crystal & space group & measured & functional & theoretical bandgap [eV] \\
\hline
Sb2O3 (antimony(III) oxide) & Fdd2 & Sb2O3 (phase not stated): band gap 4.2 eV & HSEsol & 3.75 \\
ZnSe (zinc selenide) & P6222 & ZnSe (F-43m): band gap 2.71 eV (direct) & GW (G₀W₀@PBE) & 1.59 \\
BiSc6AlN8 & Pmm2 & - & GGA-PBE & 0.00 \\
Mg5S4Se & I-4m2 & - & GGA-PBEsol & 2.85 \\